First-principles data

Task: estimate the DFT (r2SCAN) result for Fe3Si [Pm-3m] (element: Fe).
Answer: span of ⁵⁷Fe chemical isomer shifts among the iron sites 0.00 mm/s and QS of ⁵⁷Fe 0.95 mm/s